{"formula": "clean (-111) surface of monoclinic ZrO2", "case": "ordered monolayer of the carboxylic acid C8H8O2 (R-COOH → RCOO* + H*, R = benzyl, H* on a surface anion), areal density 4.51 nm⁻², 2-molecule supercell", "xc": "rev-vdW-DF2", "remark": "not checked against measurements", "energy change per molecule on reaction of the gas with the uncoated surface (negative if energy is released) [eV]": -2.18, "energy change per unit area on reaction of the gas with the uncoated surface (negative if energy is released) [eV/nm²]": -9.8}
{"formula": "Pt", "sg": "Fm-3m", "case": "He at an interstitial site (He_{i}), energetically preferred site, He with 2 neighboring Pt", "xc": "r²SCAN", "remark": "run without spin, though r2SCAN would give the crystal moments", "Bader charge on He [e]": -0.06, "QTAIM atomic basin volume of He [Å3]": 3.3}
{"formula": "wurtzite GaN alloyed with Zn and Hf at 8.33% and 8.33% of the cation sites, respectively", "case": "(0001)-oriented film at 0% epitaxial strain, biaxial, one Ga40Zn4Hf4N48 special quasirandom structure, uniform switching through the hexagonal layered (h-BN-type) phase", "xc": "r2SCAN+rVV10", "remark": "not checked against measurements", "polarization switching barrier [meV per formula unit]": 451.3, "energy difference between the reversed and initial states at fixed dopant positions [meV per formula unit]": 1.1, "Ps = ΔP/2 along the c axis [μC/cm2]": 127.6}
{"formula": "diamond cubic Si", "sg": "Fd-3m", "case": "Sb on Si's site next to interstitial Si, net spin 0 μB at charge +1 and 1 μB at charge 0, in a metastable form at charge +1 and 0", "xc": "r²SCAN", "remark": "such values missed their lab check", "energy released on relaxing charge state +1 from the equilibrium geometry of charge state 0 to its own [eV]": 0.06, "Huang–Rhys S of the final charge state +1 after a vertical transition at the geometry of charge state 0": 3.3, "1D effective phonon energy ħΩ, charge +1, +1/0 CCD [meV]": 19, "energy released on relaxing charge state 0 from the equilibrium geometry of charge state +1 to its own [eV]": 0.06, "Huang–Rhys S of the final charge state 0 after a vertical transition at the geometry of charge state +1": 3.0, "1D effective phonon energy ħΩ, charge 0, +1/0 CCD [meV]": 19}
{"formula": "amorphous HfO2 surface with 6.7 OH groups per nm²", "case": "band of the symmetric Hf-O stretch of OH bonded to two Hf (mixed with the Hf-O stretch of OH bonded to Hf; one mode per cell) at the reacting site before the step O-H* + HfCl4 → O-HfCl3* + HCl, cell area 1.2 nm²", "xc": "r2SCAN+rVV10", "remark": "one small patch, and a learned potential made the glass", "average bond length for the stretching mode [Å]": 2.113, "interatomic force constant along the bond axis, from the Cartesian Hessian [eV/Å²]": 7.9}
{"formula": "amorphous InGaZnO4 (cooled at 270 K/ps)", "case": "O atom (neighbours Ga at 1.89 Å (which has 4 O), In at 2.08 Å (3 O), In at 2.17 Å (5 O); 3.21 Å from the defect) at an O vacancy holding one H (charge 0; as H on metal; the missing O was bonded to 2 In, 1 Ga and 1 Zn; nearest metals Ga at 1.8 Å, Zn at 2.0 Å, In at 2.3 Å, In at 3.6 Å and In at 3.7 Å)", "xc": "HSE06 on r2SCAN geometries", "remark": "not checked against measurements; a learned potential made the glass; this form is never the stable one in HSE06", "¹⁷O a_iso [MHz]": -70.6, "principal value of A(¹⁷O) with the smallest magnitude [MHz]": -57.5, "intermediate-magnitude principal value of the ¹⁷O hyperfine tensor [MHz]": -57.8, "¹⁷O hyperfine tensor eigenvalue of greatest magnitude [MHz]": -96.4}
{"formula": "diffusion of the pair of substitutional In and a vacancy on Al sites along the Σ5 (310)[001] symmetric tilt grain boundary in L12 Al3Sc", "xc": "r²SCAN", "remark": "not checked against measurements", "migration energy along [001] [eV]": 1.38, "migration energy along [1-30] [eV]": 2.28, "minimum migration barrier over directions, relative to the bulk value [eV]": 0.23, "migration barrier in the easiest direction minus the bulk's, plus the segregation energy [eV]": -1.10}
{"formula": "the aqueous equilibrium [Au(C3H4N2)(H2O)3]³⁺ ⇌ [Au(C3H4N2)(OH)(H2O)2]²⁺ + H⁺", "case": "ligand, in any protonation state: pyrazole", "xc": "PBE0-D3(BJ)/SMD//B3LYP-D4 with no outer waters and a literature proton hydration energy", "remark": "the same calculation in ωB97M-V/SMD missed its lab check; the method's mean absolute error on like measurements is 4.1 log units", "ionisation constant pKa at 25 °C": -15.9}
{"formula": "NbAs", "sg": "I41md", "case": "freestanding 2.95 nm thick membrane with (001) surface orientation, made, 20-atomic-layer slab, asymmetrically terminated, topmost layer Nb, 300 K, J ∥ lower-σ in-plane <100> axis", "xc": "RPBE on rescaled r2SCAN geometries", "remark": "not checked against measurements", "ballistic-limit G/W [G₀/nm]": 7.21, "specific ballistic conductance Gb/A [×10¹⁵ S/m²]": 0.188, "conductance per unit cross section relative to bulk in the ballistic limit": 3.52, "conductivity ratio σ/σ_bulk assuming equal, constant relaxation times": 2.60, "percentage of ballistic conductance carried by majority-spin electrons [%]": 50}
{"formula": "a-Ga-Zn-O (cation ratio Ga:Zn = 1:1)", "case": "O atom (bonded to 2 Ga and 1 Zn; 3.56 Å from the defect) at interstitial H (charge -1; as a hydroxyl; nearest metals Zn at 2.4 Å, Zn at 2.4 Å, Zn at 2.5 Å, Zn at 2.6 Å and Ga at 2.7 Å)", "xc": "r²SCAN", "remark": "such values missed their lab check; a learned potential made the glass; metals trap two of the electrons; includes a lasting rearrangement of the glass", "¹⁷O quadrupole coupling C_Q (eQV_zz/h) [MHz]": 5.39, "η (EFG)": 0.46}
{"formula": "planar-constrained layered hexagonal phase of Al0.75Sc0.25N with 4.17% of the cations replaced by Hf and 4.17% of the anions by C", "case": "zero pressure, one Al34Sc12Hf2C2N46 SQS", "xc": "HSE06 on r2SCAN+rVV10 geometries", "remark": "not checked against measurements", "valence band offset relative to the wurtzite phase (anion-aligned) [eV]": 1.01, "CBM relative to wurtzite CBM (aligned at the anions) [eV]": -0.33}
{"formula": "clean Ir(111)", "case": "C atom (bonded to O and 2 C, and to Ir of the surface; C-O 1.40 Å, C-C 1.44 to 1.50 Å, C-surface Ir 2.19 Å) of intact adsorbed Ir(acac)3, areal coverage of 0.63 per square nanometer", "xc": "PBEsol ΔSCF on r2SCAN+rVV10 geometries", "remark": "its lab check passed, but had no case like this", "BE(C 1s) relative to the Fermi edge with single-line experimental calibration [eV]": 285.86}
{"formula": "4H-SiC(000-1), with one H on each top C atom, after replacing 1.0 H per nm² by I", "case": "0.98 nm² cell", "xc": "HSE06//r2SCAN+rVV10", "remark": "on the hexagonally stacked one of this polytype's two terraces; r2SCAN+rVV10 missed its lab check on level shifts", "HOMO level of the slab's upper half relative to vacuum [eV]": -4.94, "local LUMO energy in the slab's upper half (vacuum level as zero) [eV]": -1.68}
{"formula": "ordered Hf0.5Zr0.5O2", "sg": "Pc", "case": "C atom occupying an O lattice site complexed with H at an interstitial site (C_{O}–H_{i}), at an O site coordinated by 2 Hf and 1 Zr (mean distance 2.11 Å), magnetic moment 1 μB in charge state 0 and 0 μB in charge state -1, metastable configuration in charge state -1", "xc": "HISS", "remark": "one charge is never the lowest (negative U); the host also self-traps holes; such values missed their lab check", "PL band width W(0 K) for hole capture by the -1 state [eV]": 0.51}
{"formula": "tetragonal PbTiO3:N (N_O at a head-to-tail 90° DW, wall plane (101))", "case": "q = -1, defect site (0, 0.5, 0.5) in the nonpolar parent cell, 89 Å² of wall per defect", "xc": "PBEsol on r2SCAN+rVV10 geometries", "remark": "not checked against measurements; the periodic cell distorts the wall's potential step; uncorrected for its images' field, which can attract the wall; a lower bound", "overall activation energy for the domain wall to cross the defect, easier direction [eV]": 0.149, "overall DW propagation barrier across the defect site (harder direction) [eV]": 0.218}
{"formula": "hydroxylated α-cristobalite SiO2(101) with 4.9 single silanols per nm²", "case": "reaction O-Ni(C5H5)* + H2O → O-Ni(OH)* + CpH (co-reactant's ligand exchange; following O-H* + NiCp2 → O-Ni(C5H5)* + CpH; the grafted Ni is bonded to one O of the surface), 1.63 nm² surface cell", "xc": "RPBE//r2SCAN+rVV10", "remark": "not checked against measurements", "energy of adsorption before reaction, with negative values for bound states [eV]": -0.21, "net reaction energy including product desorption, from separated reactants to separated products [eV]": 0.73, "E_rxn with the gaseous product still adsorbed, relative to the separated reactants [eV]": 0.84, "desorption energy of the gaseous product [eV]": -0.11}
{"formula": "cubic BAs", "sg": "F-43m", "case": "Ge migration by the interstitial mechanism, path: the lowest for long-range travel, charge 0", "xc": "HSE06", "remark": "not checked against measurements", "E_mig [eV]": 2.01, "volume of migration, defined as +∂Em/∂p [Å3]": -3.0, "dE_m/dε for in-plane biaxial strain, (001) plane (ε > 0 in tension, min. over orientations) [meV/%]": -49, "strain derivative of the migration barrier for biaxial strain in the (001) plane (tensile positive), maximum over orientations [meV/%]": 167, "min. dE_m/dε over orientations (uniaxial stress ∥ [110], tensile ε > 0) [meV/%]": -85, "maximum strain derivative of the migration barrier over orientations, uniaxial stress along [110] (tensile strain positive) [meV/%]": 131}
{"formula": "amorphous mixed oxide of indium, gallium and zinc in the atomic proportions 1:1:4", "case": "Ga atom (bonded to 4 O; 3.85 Å from the defect) at an O vacancy with one H 3.0 Å away (charge -1; as H on metal; the missing O was bonded to 1 In and 2 Zn; the metals nearest to the vacant site are In at 1.5 Å, Zn at 1.7 Å, Zn at 2.6 Å, Ga at 3.1 Å and Zn at 3.1 Å)", "xc": "LAK on r2SCAN geometries", "remark": "such values missed their lab check; a learned potential made the glass; metals trap two of the electrons, and in HSE06 such forms are almost never as stable as charge +1", "C_Q (e²qQ/h) of ⁷¹Ga [MHz]": 11.8}
{"formula": "Sc_Si in CoSi(100) (Co/Si-terminated, site depth 3.0 Å)", "xc": "rev-vdW-DF2", "remark": "this method missed its lab check on pure metals; the clean slab may be magnetic", "substitutional energy of Sc at the Si site (μ_Sc and μ_Si from the pure solids) [eV]": 0.69}
{"formula": "hydroxylated α-Al2O3(0001) with 15.3 bridging OH/nm²", "case": "reaction O-AlEt2* + O3 → O-AlEt(CH2CH2-OOOH)* (oxidant's insertion; following O-H* + AlEt3 → O-AlEt2* + C2H6; the grafted Al is bonded to one O and one OH of the surface), 1.37 nm² surface cell", "xc": "RPBE//r2SCAN+rVV10", "remark": "not checked against measurements", "reaction energy relative to the separated reactants [eV]": -1.48, "product energy referenced to the separated reactants, at the energetically preferred site found [eV]": -1.50}
{"formula": "reaction Ru(hfac)2(CO)2* + O* → Ru(hfac)2(CO)* + CO2* on Ru(0001) precovered with 5.0 O per nm²", "case": "1.59 nm² cell, hfac: hexafluoroacetylacetonate", "xc": "RPBE//rev-vdW-DF2", "remark": "the barrier may be too high, as the path starts above the reactants' lowest state; a lower path, on which other bonds change too, may exist; the clean surface's cell may differ in width", "change in transition-state energy from the clean surface, with both energies relative to the gas [eV]": 1.87}
{"formula": "bixbyite Y2O3", "case": "Hf atom occupying an Y lattice site complexed with an O self-interstitial (Hf_{Y}–O_{i}), charge 0, spin 1/2, on the Y site with 6 O at a mean 2.28 Å, about C1 symmetry, nucleus: Hf with 7 O at 2.11 to 2.23 Å, part of the defect, 2.11 Å from the atom with the most spin", "xc": "DD-PBE0 on HSE06 geometries", "remark": "this charge is never the stable one; the isotropic part lacks core polarization", "¹⁷⁷Hf Fermi contact hyperfine interaction [MHz]": -26.3, "dipolar ¹⁷⁷Hf hyperfine coupling constant T (A∥ = a_iso + 2T) [MHz]": -0.83}
{"formula": "In dangling bond with two P and one O back bonds near the interface between HfO2 and In-terminated InP(001)", "case": "0.9 Å into the InP from interface 2, the lower cation-terminated (001) face of InP against HfO2, total charge +1, reaction: In-H → bare In + H in a nearby bond", "xc": "HSE06 + transition-state theory with a kT/h prefactor", "remark": "one path at one site in one model; an end point may not be fully relaxed; more than one step, with one saddle converged; the products have a lower arrangement; not checked against measurements", "log10(k_rev/s⁻¹) with zero-point energy correction at 125 °C": 7.9, "log10(k_rev/s⁻¹) with zero-point energy correction at 400 °C": 10.2}
{"formula": "clean C54-TiSi2(001)", "case": "surface Ti atom (bonded to 8 Si, and to Cl of the adsorbate; 0.1 Å above the adsorbate-free surface's top heavy atom; one of 2 alike) beside reacted SOCl2 (split into S (on Si and Ti), O (on Si and Ti) and 2 × Cl (on Ti)), areal coverage of 0.64 per square nanometer", "xc": "r2SCAN+rVV10", "remark": "the thin slab distorts; the surface is metastable, as it has a lower form; other products may be lower", "shortest Ti-Si bond distance [Å]": 2.61, "maximum Ti–Si bond length [Å]": 3.00, "distance from surface Ti to the bonded Cl atom of the adsorbate [Å]": 2.26}